With HSE06, we obtain for the N(O)–Ga(Al) complex in θ-Al₂O₃ (charge 0, spin 1/2, on the Al site with 4 O at a mean 1.77 Å and the O site with 3 Al at a mean 1.79 Å, about C1 symmetry, nucleus: O with 3 Al at 1.76 to 1.88 Å, 2.9 Å from the atom with the most spin) a principal ¹⁷O hyperfine value (smallest in size) of -0.34 MHz, a principal ¹⁷O hyperfine value (middle in size) of -0.35 MHz, a principal ¹⁷O hyperfine value (largest in size) of -11.7 MHz and a core-polarization part of the isotropic ¹⁷O hyperfine coupling of 2.87 MHz.